Compound & Space group & Case & Method & Remark & Result \\
\hline
TaN & #189 & F hopping between interstitial positions, on the way F takes a site of N and pushes that atom out, in the slowest direction, nearly isotropic & PBEsol + harmonic transition-state theory on rescaled r²SCAN geometries and vibrations & not checked against measurements; a lower path may have been missed & base-10 logarithm of the diffusivity D (m²/s) at 100 °C -65.3; base-10 logarithm of the diffusivity D (m²/s) at 400 °C -38.7; base-10 logarithm of the diffusivity D (m²/s) at 800 °C -26.4; diffusion activation energy Q (from the slope of the Arrhenius plot at 400 °C) 4.42 eV; base-10 logarithm of the Arrhenius prefactor for diffusion in m²/s at 400 °C -5.7 \\
TiB2 & P6/mmm & C migration by the interstitial mechanism, in the slowest direction, along [001] & PBEsol + harmonic transition-state theory on rescaled r²SCAN geometries and vibrations & not checked against measurements; one hop wasn't confirmed by a DFT saddle, so a barrier may be higher; most of the impurity would be trapped at vacancies, so a measured diffusivity would be lower; reaching this path from the most stable site may cost more & base-10 logarithm of the diffusivity D (m²/s) at 100 °C -17.5; base-10 logarithm of the diffusivity D (m²/s) at 400 °C -12.4; base-10 logarithm of the diffusivity D (m²/s) at 800 °C -10.1; diffusion activation energy Q (from the slope of the Arrhenius plot at 400 °C) 0.85 eV; base-10 logarithm of the Arrhenius prefactor for diffusion in m²/s at 400 °C -6.0 \\
additional O atom in a-Ti$_{60}$Ni$_{40}$ & - & mean over cells, no tunneling & PBEsol + harmonic transition-state theory on rescaled r²SCAN geometries and vibrations & not checked against measurements; for H in metallic glasses such barriers are mostly above the measured ones; a learned potential made the glass; may be off by several orders of magnitude & decimal logarithm of diffusivity D in m²·s⁻¹ at T = 25 °C -43.9; decimal logarithm of diffusivity D in m²·s⁻¹ at T = 100 °C -36.4; decimal logarithm of diffusivity D in m²·s⁻¹ at T = 400 °C -23.1 \\
Re & #194 & F hopping between interstitial positions, in the slowest direction, within the (001) plane & r²SCAN + harmonic transition-state theory & not checked against measurements; most of the impurity would be trapped at vacancies, so a measured diffusivity would be lower; reaching this path from the most stable site may cost more & base-10 logarithm of the diffusivity D (m²/s) at 100 °C -27.0; base-10 logarithm of the diffusivity D (m²/s) at 400 °C -17.8; base-10 logarithm of the diffusivity D (m²/s) at 800 °C -13.5; diffusion activation energy Q (from the slope of the Arrhenius plot at 400 °C) 1.54 eV; base-10 logarithm of the Arrhenius prefactor for diffusion in m²/s at 400 °C -6.2 \\
HfN & #225 & Ar hopping between interstitial positions, at rest Ar takes a site of N and pushes that atom out & r²SCAN + harmonic transition-state theory & not checked against measurements; the small cell strains the interstitial, raising its energy; the small cell strains the saddle, raising its energy; one saddle of the network is mostly a move of host atoms, with an assumed prefactor; most of the impurity would be trapped at vacancies, so a measured diffusivity would be lower & base-10 logarithm of the diffusivity D (m²/s) at 100 °C -36.1; base-10 logarithm of the diffusivity D (m²/s) at 400 °C -23.0; base-10 logarithm of the diffusivity D (m²/s) at 800 °C -16.9; diffusion activation energy Q (from the slope of the Arrhenius plot at 400 °C) 2.18 eV; base-10 logarithm of the Arrhenius prefactor for diffusion in m²/s at 400 °C -6.6 \\
an extra S atom in amorphous Ti37Al27C36 & - & mean over cells, no tunneling & RPBE + harmonic transition-state theory on rescaled r²SCAN geometries and vibrations & not checked against measurements; a site's energy may be too low, if the glass itself settled; a cell of the glass isn't fully settled; the settled glass's own saddles weren't calculated, which makes the barrier unsure; a most stable site has a host atom moved to another place, and a lower one may have been missed; mostly host atoms move at a saddle, so the prefactor is poor; the glass itself settled at a site, which makes this unsure; for H in metallic glasses such barriers are mostly above the measured ones; a learned potential made the glass; may be off by several orders of magnitude & decimal logarithm of diffusivity D in m²·s⁻¹ at T = 25 °C -40.8; decimal logarithm of diffusivity D in m²·s⁻¹ at T = 100 °C -33.9; decimal logarithm of diffusivity D in m²·s⁻¹ at T = 400 °C -21.8 \\
WC & P-6m2 & F migration by the interstitial mechanism, on the way F takes a site of C and pushes that atom out, in the fastest direction, along [001] & r²SCAN+rVV10 + harmonic transition-state theory on rescaled r²SCAN geometries and vibrations & not checked against measurements; a lower path may have been missed; most of the impurity would be trapped at vacancies, so a measured diffusivity would be lower & base-10 logarithm of the diffusivity D (m²/s) at 100 °C -54.7; base-10 logarithm of the diffusivity D (m²/s) at 400 °C -32.7; base-10 logarithm of the diffusivity D (m²/s) at 800 °C -22.5; diffusion activation energy Q (from the slope of the Arrhenius plot at 400 °C) 3.65 eV; base-10 logarithm of the Arrhenius prefactor for diffusion in m²/s at 400 °C -5.4 \\
additional C atom in a-Ta$_{50}$N$_{32}$O$_{18}$ & - & mean over cells, no tunneling & RPBE + harmonic transition-state theory on rescaled r²SCAN geometries and vibrations & not checked against measurements; a most stable site has a host atom moved to another place, and a lower one may have been missed; a cell of the glass isn't fully settled; the settled glass's own saddles weren't calculated, which makes the barrier unsure; leaves out a cell with no converged saddle; for H in metallic glasses such barriers are mostly above the measured ones; a learned potential made the glass; may be off by several orders of magnitude & decimal logarithm of diffusivity D in m²·s⁻¹ at T = 25 °C -63.7; decimal logarithm of diffusivity D in m²·s⁻¹ at T = 100 °C -52.2; decimal logarithm of diffusivity D in m²·s⁻¹ at T = 400 °C -31.8 \\